Calculated properties

Si(100)-(2×1), with one F on each dimer atom, one impact of a neutral 35 eV Ar atom, incident along the normal, aimed at a point 0.1 Å from the highest Si atom, on a line that passes 0.59 Å from F 1.5 Å above the top and 0.10 Å from Si at the top, slab at 0 K by RPBE on r2SCAN geometries (remark: not checked against measurements; one trajectory, not a mean) → net energy change of the relaxed slab plus any departed species at rest, relative to the pristine slab and the free projectile 3.36 eV